Simulation summary

HSE06 on r2SCAN geometries predicts that an H atom (of a hydroxyl; nearest O at 0.978 and 2.33 Å; its O has Ga at 1.97 Å (which has 5 O), In at 2.22 Å (6 O), In at 2.48 Å (6 O)) at an O vacancy holding two H (charge +2; as one H on metal and a hydroxyl; the missing O was bonded to 2 In and 2 Zn; nearest metals Zn at 1.7 Å, Zn at 1.9 Å, In at 2.9 Å, In at 3.4 Å and Ga at 3.5 Å) in amorphous InGaZnO4 (cooled at 270 K/ps) (remark: such values missed their lab check, which had only other elements; a learned potential made the glass; includes a lasting rearrangement of the glass) has a ²H quadrupole coupling constant C_Q of 0.264 MHz and an electric-field-gradient (EFG) asymmetry η of 0.03.